First-principles data

## Ti3TaN (Pm-3m), S substituting for N, 1 in 8
r2SCAN results
substitution energy: 1.99 eV

## Ba3SrNb2O9 (P-3m1), Cl substituting for O (6-fold site), 1 in 18
r2SCAN results
substitution energy: 3.20 eV

## HfNiSi2 (#129), nickel-site gold, 1 of 8 replaced
PBEsol results
substitution energy: 1.50 eV

## In2Se (P63/mmc), Pb substituting for In, 1 in 16
optB88-vdW results
remark: doubtful: it includes the strain energy of another functional's geometry
substitution energy: 0.96 eV

## Ba3LaTi4O12 (#123), barium-site cesium (site 2 of 3), 1 of 6 replaced
r2SCAN+rVV10 results
substitution energy: 3.57 eV

## Hf3Te2 (I4/mmm), K substituting for Hf (13-fold site), 1 in 15
r2SCAN results
remark: doubtful: it includes the strain energy of another functional's geometry
substitution energy: 2.40 eV

## Mo2GaC MAX phase, molybdenum-site vanadium, 1 of 16 replaced
HSE06 results
substitution energy: -1.10 eV

## Sc2VIr5B2 (#127), boron-site aluminum, 1 of 8 replaced
r2SCAN results
remark: doubtful
substitution energy: 0.71 eV

## MgScGa6 (P4/mmm), Pb substituting for Ga (site 1 of 2), 1 in 24
HSE06 results
remark: doubtful: it includes the strain energy of another functional's geometry
substitution energy: 0.70 eV

## L12 TaIr3 (#221), tantalum-site scandium, 1 of 8 replaced
HSE06 results
remark: doubtful: it includes the strain energy of another functional's geometry
substitution energy: -0.07 eV

## Hf2Ni2AlSb (Fdd2), Zr substituting for Hf, 1 in 8
PBEsol results
substitution energy: -0.18 eV

## Ag2HgSnSe2Te2 (#5), silver-site copper, 1 of 8 replaced
r2SCAN+rVV10 results
remark: doubtful: it includes the strain energy of another functional's geometry
substitution energy: -0.13 eV